Calculations on Co4PtNi [P-6m2] with EAM (force field) yield an arithmetic mean of the Voigt and Reuss shear moduli of 58.40 GPa, an E_Hill of 158.4 GPa, an elastic modulus C11 of 253.0 GPa, an elastic modulus C12 of 161.1 GPa, an elastic modulus C13 of 128.9 GPa and an elastic modulus C33 of 308.9 GPa.
With PBEsol, we obtain for Al3BAs3Sb [Amm2] (under uniaxial strain of -1% in the [001] direction) an E_strain of 0.577 meV/atom and a uniaxial normal stress (compression negative) of -0.836 GPa.